Crystal, System, Functional, Remark, Saddle-point energy measured from the neutral passivated site and a gas-phase H2 molecule at infinite separation [eV]
"an As dangling bond (backed by one Al, one Ga and one In) near the interface of Al2O3 on As-terminated In0.5Ga0.5As(001)", "1.1 Å into the In0.5Ga0.5As from interface 1, the upper As-terminated (001) face of In0.5Ga0.5As against Al2O3, total charge 0, reaction: As-H + H′2 → As-H′ + HH′", r²SCAN, "one path at one site in one model; an end point may not be fully relaxed; more than one step, with one saddle converged; not checked against measurements", 1.24
a Si dangling bond (backed by three Si) near the interface of HfO2 on Si(001), "0.6 Å into the Si from interface 1, the upper (001) face of Si against HfO2, total charge 0, reaction: Si-H + H′2 → Si-H′ + HH′", r²SCAN, "one path at one site in one model; an end point may not be fully relaxed; more than one step, with one saddle converged; the same calculation in HSE06 missed its lab check", 2.49